Crystal, Symmetry, Theory, Field gradient Vzz at Al [10²¹ V/m²], Asymmetry η of the gradient at Al, Quadrupole coupling of ²⁷Al [MHz]
Al2Ba3Si3, Cmcm, DFT (r2SCAN), 0.70, 0.24, 2.48